Formula  System  Method  Remark  Result
SiF4 on the chlorinated (-111) surface of monoclinic HfO2, carrying 2.3 terminal and 6.9 bridging Cl per nm²  coverage 0.76 × 10¹⁴ cm⁻², molecular state  HSE06-D3//r²SCAN+rVV10  not checked against measurements  binding energy to the surface (negative if bound) -0.31 eV
RuO4 on amorphous SiO2 with 4.1 Si-CH3 groups/nm²  coverage 0.69 × 10¹⁴ cm⁻², molecular state  r²SCAN+rVV10  not checked against measurements; one small patch, and a learned potential made the glass; at best metastable, as a reacted form is lower in r2SCAN+rVV10  binding energy to the surface (negative if bound) -0.55 eV
SiH4 on a Si(100)-(2×1) slab whose dimer atoms each carry one F  coverage 0.85 × 10¹⁴ cm⁻², molecular state  RPBE-D3//r²SCAN+rVV10  not checked against measurements  binding energy to the surface (negative if bound) -0.16 eV
Ru(tmm)(CO)3 adsorbed on Ru(0001) precovered with 10.1 H per nm²  1.59 nm² cell, tmm: trimethylenemethane  RPBE//rev-vdW-DF2  the same calculation in rev-vdW-DF2 missed its lab check on clean surfaces; an adsorbed state may be short-lived; the search may have missed a lower arrangement of the layer  ΔE_ads (negative for stable adsorption) -0.35 eV; E_ads − E_ads(clean surface), positive if weaker 0.73 eV
atomic Br adsorbed on fluorinated α-Al2O3(0001), with 15.3 bridging F per nm²  at an adsorbate coverage of 0.73 per square nanometre  HSE06-D3//r²SCAN+rVV10  not checked against measurements  binding energy to the surface (negative if bound) -0.19 eV; adsorption energy E_ads, with ½ E(Br2) as the adsorbate reference 0.96 eV
N2H4(ads) on Mo(110) precovered with cyclopentadienyl (Cp) groups at 2.3 per nm²  1.75 nm² surface supercell  optB88-vdW//rev-vdW-DF2  the same calculation in rev-vdW-DF2 missed its lab check on clean surfaces  ΔE_ads (negative for stable adsorption) -1.27 eV